{"formula": "Ba₂Au₆AlTl₅", "sg": "Pm", "xc": "PBEsol", "density of states within about 0.4 eV of the Fermi level [states/eV per atom]": 0.386}
{"formula": "Co₁₀FeCu", "sg": "Cm", "xc": "r2SCAN", "net moment [μB/atom]": 1.69}
{"formula": "RuO4", "sg": "C2/c", "case": "+1% biaxial strain in the (001) plane", "xc": "rev-vdW-DF2", "remark": "doubtful", "hole mass (harmonic mean over directions) [m_e]": 2.908}
{"formula": "WMo₂TiSe₈", "sg": "P3m1", "case": "+2.4% axial strain in the [112̄0] direction", "xc": "r2SCAN+D3(BJ)", "density of states within about 0.4 eV of the Fermi level [states/eV per atom]": 0.151, "energy relative to the unstrained cell [meV/atom]": 5.565, "uniaxial stress, positive in tension [GPa]": 3.492}
{"formula": "Ba2BiTaO6", "sg": "C2/m", "xc": "PBEsol", "energy of formation [eV/atom]": -2.66}
{"formula": "Lu4Sn3GeO14", "sg": "R-3m", "xc": "PBEsol", "mean electron mass [m_e]": 0.31}
{"formula": "Ba2Ag4InSn3", "sg": "P-4m2", "xc": "r2SCAN", "lattice constant a [Å]": 4.819, "lattice constant c [Å]": 11.53, "density [g/cm³]": 7.301, "mean distance to the nearest neighbour [Å]": 2.978}
{"formula": "Ga₈Te₅Se₃", "sg": "Pm", "case": "Pm site ordering, fraction of unlike pairs = 19%", "xc": "r2SCAN+D3(BJ)", "energy relative to the Pm order with 36% unlike pairs [meV/atom]": 0.155}
{"formula": "Cu₂HgSiSe₄", "sg": "I4̄2m", "xc": "vdW-DF2", "calculated band gap [eV]": 0.00}
{"formula": "LiCoN", "sg": "Pmn21", "case": "+3% biaxial strain in the (010) plane", "xc": "MACE-MPA-0 (machine-learned potential)", "energy relative to the unstrained cell [meV/atom]": 5.785, "mean in-plane stress, positive in tension [GPa]": 3.090}
{"formula": "Au₅AgSb", "sg": "P4/mmm", "xc": "SCAN+rVV10", "density of states within about 0.2 eV of the Fermi level [states/eV per atom]": 0.418}
{"formula": "Hg₂STe", "sg": "R3m", "xc": "r2SCAN", "energy of formation [eV/atom]": -0.15}
{"formula": "Cs₂AgCoCl₆", "sg": "P3̄m1", "xc": "r2SCAN", "remark": "doubtful", "hole mass (harmonic mean over directions) [m_e]": 4.206}
{"formula": "Ga₄AsSb₃", "sg": "I4̄2m", "xc": "r2SCAN", "lattice constant a [Å]": 6.019, "lattice constant c [Å]": 12.02, "density [g/cm³]": 5.484, "mean distance to the nearest neighbour [Å]": 2.546}
{"formula": "Sr₄MgZn₃", "sg": "I4/mmm", "xc": "r2SCAN", "density [g/cm³]": 3.833, "mean distance to the nearest neighbour [Å]": 3.389, "lattice constant a [Å]": 7.917, "lattice constant c [Å]": 15.78}
{"formula": "FeAu9Cu2", "sg": "P4/mmm", "xc": "SOGGA", "net moment [μB/atom]": 0.26}
{"formula": "Zr₃Co₃Zn₂Hg", "sg": "Amm2", "case": "Amm2 site ordering, fraction of unlike pairs = 33%", "xc": "PBEsol+DMFT", "largest lasting moment of a d shell in the paramagnet [μB]": 0.304, "largest instantaneous moment of a d shell [μB]": 1.433, "mass enhancement of the quasiparticles": 1.306}
{"formula": "Cs2ZnCl3F2", "sg": "Amm2", "case": "+1% uniaxial strain along [010], other dimensions held", "xc": "r2SCAN", "mean distance to the nearest neighbour [Å]": 2.400, "shortest distance from Zn to its first shell of neighbours [Å]": 1.934, "longest distance from Zn to its first shell of neighbours [Å]": 2.391}
{"formula": "ZrMoSi₂C₄", "sg": "P3m1", "case": "P3m1 site ordering, fraction of unlike pairs = 20%", "xc": "HSE06", "remark": "doubtful: the average over energy may be far from the value at the Fermi level itself, and can even change the other way", "density of states within about 0.4 eV of the Fermi level [states/eV per atom]": 0.242}
{"formula": "NaInGa₄Se₈", "sg": "P4̄2m", "xc": "PBEsol", "mean electron mass [m_e]": 0.15}
{"formula": "SrRhHgGa2", "sg": "P4/mmm", "case": "on the lattice of SrCoHgGa2", "xc": "rSCAN", "density of states within about 0.2 eV of the Fermi level [states/eV per atom]": 0.482}
{"formula": "Al₄GaP₃As₂", "sg": "Cm", "xc": "PET-MAD-S 1.6 (machine-learned potential)", "energy of formation [eV/atom]": -0.65}
{"formula": "Sc2HfNiCu2Al3", "sg": "Imm2", "xc": "r2SCAN", "density of states within about 0.4 eV of the Fermi level [states/eV per atom]": 0.470, "energy relative to the Amm2 order [meV/atom]": -1.735}
{"formula": "CO2", "sg": "P42/mnm", "case": "at 1.5 GPa", "xc": "rev-vdW-DF2", "remark": "doubtful", "hole mass (harmonic mean over directions) [m_e]": 2.550}
{"formula": "CaFeIrGe₂", "sg": "I4̄m2", "xc": "PBEsol+DMFT", "largest lasting moment of a d shell in the paramagnet [μB]": 1.359, "largest instantaneous moment of a d shell [μB]": 2.105, "mass enhancement of the quasiparticles": 2.357}
{"formula": "ScAgZnAl", "sg": "F4̄3m", "xc": "RPA@r2SCAN", "energy of formation [eV/atom]": -0.30}
{"formula": "Au₄Mg₃", "sg": "Immm", "xc": "r2SCAN", "energy of formation [eV/atom]": -0.55}
{"formula": "Ag₂MgGeSe₃Te", "sg": "Cm", "xc": "PET-OMat-S (machine-learned potential)", "volume [Å³/atom]": 28.1}
{"formula": "MgCu2-type PuAl₂", "xc": "MACE-MPA-0 (machine-learned potential)", "remark": "not the ground state", "longitudinal speed of sound in a polycrystal [km/s]": 4.186, "transverse speed of sound in a polycrystal [km/s]": 2.378, "elastic Debye temperature [K]": 289.8}
{"formula": "C₁₈H₁₂Br₄", "sg": "P1̄", "xc": "LC-ωPBE", "calculated smallest direct gap [eV]": 6.521}
{"formula": "HfTi2Mo2N5", "sg": "R3m", "xc": "SCAN+rVV10", "density of states within about 0.2 eV of the Fermi level [states/eV per atom]": 0.498}
{"formula": "C₁₈H₁₀F₂N₂O₄", "sg": "P1̄", "case": "at 3 GPa", "xc": "r2SCAN+rVV10", "calculated band gap [eV]": 0.00}